Calculated properties

Task: estimate the scalar-relativistic r2SCAN result for an isolated neutral P–Zr atom pair (lowest-energy electronic solution found, classical scattering integral over the repulsive part of the pair potential, energy as E$_{CM}$) (remark: not checked against measurements).
Answer: momentum-transfer cross section at 100 eV 3.89 Å², momentum-transfer cross section at 300 eV 2.34 Å², momentum-transfer cross section at 1000 eV 1.12 Å² and momentum-transfer cross section at 3000 eV 0.535 Å²

Q: What does scalar-relativistic r2SCAN give for an isolated neutral He–Mo atom pair (lowest-energy electronic solution found, classical scattering integral over the repulsive part of the pair potential, energy as E$_{CM}$) (remark: not checked against measurements)?
A: The momentum-transfer cross section at 100 eV is 1.61 Å², the momentum-transfer cross section at 300 eV is 0.813 Å², the momentum-transfer cross section at 1000 eV is 0.325 Å² and the momentum-transfer cross section at 3000 eV is 0.113 Å².

Q: What does scalar-relativistic MP2 give for an isolated neutral Ar–Pt atom pair (lowest-energy electronic solution found, classical scattering integral over the repulsive part of the pair potential, energy as E$_{CM}$) (remark: not checked against measurements)?
A: The momentum-transfer cross section at 100 eV is 4.17 Å², the momentum-transfer cross section at 300 eV is 2.65 Å², the momentum-transfer cross section at 1000 eV is 1.47 Å² and the momentum-transfer cross section at 3000 eV is 0.761 Å².

Q: What does scalar-relativistic MP2 give for an isolated neutral S–Ar atom pair (lowest-energy electronic solution found, classical scattering integral over the repulsive part of the pair potential, energy as E$_{CM}$) (remark: not checked against measurements; less sure, as one determinant describes the pair poorly)?
A: The momentum-transfer cross section at 3000 eV is 0.355 Å².

Task: estimate the scalar-relativistic ωB97M-V result for an isolated neutral Mg–Ta atom pair (lowest-energy electronic solution found, classical scattering integral over the repulsive part of the pair potential, energy as E$_{CM}$) (remark: not checked against measurements).
Answer: momentum-transfer cross section at 100 eV 3.84 Å², momentum-transfer cross section at 300 eV 2.23 Å², momentum-transfer cross section at 1000 eV 1.14 Å² and momentum-transfer cross section at 3000 eV 0.573 Å²

Q: What does scalar-relativistic CCSD(T) give for an isolated pair of neutral Na and Ni atoms (lowest electronic state found, classical scattering by the repulsive part of the potential, by centre-of-mass energy) (remark: not checked against measurements; less sure, as one determinant describes the pair poorly)?
A: The momentum-transfer cross section at 100 eV is 2.67 Å², the momentum-transfer cross section at 300 eV is 1.55 Å², the momentum-transfer cross section at 1000 eV is 0.729 Å² and the momentum-transfer cross section at 3000 eV is 0.337 Å².

Task: estimate the scalar-relativistic Hartree-Fock result for an isolated neutral C–Cl atom pair (lowest-energy electronic solution found, classical scattering integral over the repulsive part of the pair potential, energy as E$_{CM}$) (remark: not checked against measurements).
Answer: momentum-transfer cross section at 100 eV 2.04 Å², momentum-transfer cross section at 300 eV 1.07 Å², momentum-transfer cross section at 1000 eV 0.425 Å² and momentum-transfer cross section at 3000 eV 0.161 Å²

Task: estimate the scalar-relativistic PBE0 result for an isolated pair of neutral Ar and Cd atoms (lowest electronic state found, classical scattering by the repulsive part of the potential, by centre-of-mass energy) (remark: not checked against measurements; the basis may hold a barely bound electron too tightly).
Answer: momentum-transfer cross section at 3000 eV 0.657 Å²

Task: estimate the scalar-relativistic PBE0 result for an isolated pair of neutral Y and Sn atoms (lowest electronic state found, classical scattering by the repulsive part of the potential, by centre-of-mass energy) (remark: not checked against measurements).
Answer: momentum-transfer cross section at 100 eV 5.39 Å², momentum-transfer cross section at 300 eV 3.33 Å², momentum-transfer cross section at 1000 eV 1.85 Å² and momentum-transfer cross section at 3000 eV 0.980 Å²

Q: What does scalar-relativistic ωB97M-V give for an isolated neutral Li–C atom pair (lowest-energy electronic solution found, classical scattering integral over the repulsive part of the pair potential, energy as E$_{CM}$) (remark: not checked against measurements)?
A: The momentum-transfer cross section at 100 eV is 0.744 Å², the momentum-transfer cross section at 300 eV is 0.322 Å², the momentum-transfer cross section at 1000 eV is 0.101 Å² and the momentum-transfer cross section at 3000 eV is 0.0259 Å².

Task: estimate the scalar-relativistic CCSD(T) result for an isolated neutral C–Ni atom pair (lowest-energy electronic solution found, classical scattering integral over the repulsive part of the pair potential, energy as E$_{CM}$) (remark: not checked against measurements).
Answer: momentum-transfer cross section at 100 eV 1.78 Å², momentum-transfer cross section at 300 eV 1.06 Å², momentum-transfer cross section at 1000 eV 0.507 Å² and momentum-transfer cross section at 3000 eV 0.209 Å²

Task: estimate the scalar-relativistic Hartree-Fock result for an isolated neutral As–Ag atom pair (lowest-energy electronic solution found, classical scattering integral over the repulsive part of the pair potential, energy as E$_{CM}$) (remark: not checked against measurements).
Answer: momentum-transfer cross section at 100 eV 4.52 Å², momentum-transfer cross section at 300 eV 2.93 Å², momentum-transfer cross section at 1000 eV 1.60 Å² and momentum-transfer cross section at 3000 eV 0.841 Å²

Q: What does scalar-relativistic PBE0 give for an isolated neutral C–Ir atom pair (lowest-energy electronic solution found, classical scattering integral over the repulsive part of the pair potential, energy as E$_{CM}$) (remark: not checked against measurements)?
A: The momentum-transfer cross section at 100 eV is 2.53 Å², the momentum-transfer cross section at 300 eV is 1.60 Å², the momentum-transfer cross section at 1000 eV is 0.812 Å² and the momentum-transfer cross section at 3000 eV is 0.381 Å².

Q: What does scalar-relativistic CCSD(T) give for an isolated pair of neutral H and C atoms (lowest electronic state found, classical scattering by the repulsive part of the potential, by centre-of-mass energy) (remark: not checked against measurements)?
A: The momentum-transfer cross section at 100 eV is 0.374 Å², the momentum-transfer cross section at 300 eV is 0.128 Å² and the momentum-transfer cross section at 1000 eV is 0.0279 Å².

Q: What does scalar-relativistic PBE0 give for an isolated neutral C–Br atom pair (lowest-energy electronic solution found, classical scattering integral over the repulsive part of the pair potential, energy as E$_{CM}$) (remark: not checked against measurements)?
A: The momentum-transfer cross section at 100 eV is 2.46 Å², the momentum-transfer cross section at 300 eV is 1.37 Å², the momentum-transfer cross section at 1000 eV is 0.612 Å² and the momentum-transfer cross section at 3000 eV is 0.258 Å².

Q: What does scalar-relativistic CCSD(T) give for an isolated pair of neutral Ne and Se atoms (lowest electronic state found, classical scattering by the repulsive part of the potential, by centre-of-mass energy) (remark: not checked against measurements)?
A: The momentum-transfer cross section at 100 eV is 2.75 Å², the momentum-transfer cross section at 300 eV is 1.67 Å², the momentum-transfer cross section at 1000 eV is 0.808 Å² and the momentum-transfer cross section at 3000 eV is 0.365 Å².

Task: estimate the scalar-relativistic CCSD(T) result for an isolated neutral Li–Ar atom pair (lowest-energy electronic solution found, classical scattering integral over the repulsive part of the pair potential, energy as E$_{CM}$) (remark: not checked against measurements).
Answer: momentum-transfer cross section at 100 eV 1.68 Å², momentum-transfer cross section at 300 eV 0.737 Å², momentum-transfer cross section at 1000 eV 0.274 Å² and momentum-transfer cross section at 3000 eV 0.0871 Å²

Task: estimate the scalar-relativistic r2SCAN result for an isolated pair of neutral Be and C atoms (lowest electronic state found, classical scattering by the repulsive part of the potential, by centre-of-mass energy) (remark: not checked against measurements).
Answer: momentum-transfer cross section at 100 eV 0.904 Å², momentum-transfer cross section at 300 eV 0.384 Å², momentum-transfer cross section at 1000 eV 0.130 Å² and momentum-transfer cross section at 3000 eV 0.0365 Å²

Q: What does scalar-relativistic PBE0 give for an isolated neutral O–Zn atom pair (lowest-energy electronic solution found, classical scattering integral over the repulsive part of the pair potential, energy as E$_{CM}$) (remark: not checked against measurements)?
A: The momentum-transfer cross section at 100 eV is 2.23 Å², the momentum-transfer cross section at 300 eV is 1.27 Å², the momentum-transfer cross section at 1000 eV is 0.617 Å² and the momentum-transfer cross section at 3000 eV is 0.279 Å².

Task: estimate the scalar-relativistic CCSD(T) result for an isolated neutral N–Hg atom pair (lowest-energy electronic solution found, classical scattering integral over the repulsive part of the pair potential, energy as E$_{CM}$) (remark: not checked against measurements).
Answer: momentum-transfer cross section at 100 eV 3.00 Å², momentum-transfer cross section at 300 eV 1.80 Å², momentum-transfer cross section at 1000 eV 0.927 Å² and momentum-transfer cross section at 3000 eV 0.440 Å²

Q: What does scalar-relativistic Hartree-Fock give for an isolated neutral Sc–Tl atom pair (lowest-energy electronic solution found, classical scattering integral over the repulsive part of the pair potential, energy as E$_{CM}$) (remark: not checked against measurements)?
A: The momentum-transfer cross section at 100 eV is 4.95 Å², the momentum-transfer cross section at 300 eV is 2.98 Å², the momentum-transfer cross section at 1000 eV is 1.61 Å² and the momentum-transfer cross section at 3000 eV is 0.849 Å².

Task: estimate the scalar-relativistic CCSD(T) result for an isolated neutral Ti–Rb atom pair (lowest-energy electronic solution found, classical scattering integral over the repulsive part of the pair potential, energy as E$_{CM}$) (remark: not checked against measurements; less sure, as one determinant describes the pair poorly).
Answer: momentum-transfer cross section at 100 eV 4.25 Å², momentum-transfer cross section at 300 eV 2.52 Å² and momentum-transfer cross section at 1000 eV 1.27 Å²

Q: What does scalar-relativistic r2SCAN give for an isolated neutral Cl–Ru atom pair (lowest-energy electronic solution found, classical scattering integral over the repulsive part of the pair potential, energy as E$_{CM}$) (remark: not checked against measurements)?
A: The momentum-transfer cross section at 100 eV is 3.72 Å², the momentum-transfer cross section at 300 eV is 2.35 Å², the momentum-transfer cross section at 1000 eV is 1.24 Å² and the momentum-transfer cross section at 3000 eV is 0.601 Å².

Task: estimate the scalar-relativistic MP2 result for an isolated neutral Zr–I atom pair (lowest-energy electronic solution found, classical scattering integral over the repulsive part of the pair potential, energy as E$_{CM}$) (remark: not checked against measurements; less sure, as one determinant describes the pair poorly).
Answer: momentum-transfer cross section at 100 eV 5.78 Å², momentum-transfer cross section at 300 eV 3.55 Å², momentum-transfer cross section at 1000 eV 1.91 Å² and momentum-transfer cross section at 3000 eV 1.03 Å²